DFT results

BiSbSeTe2, isolated sheet, isotropic in-plane strain of -3% | PBEsol | mean distance to the nearest neighbour: 2.971 Å | height between the outermost atoms: 7.346 Å | shortest distance from Te to its first shell of neighbours: 2.945 Å | longest distance from Te to its first shell of neighbours: 2.997 Å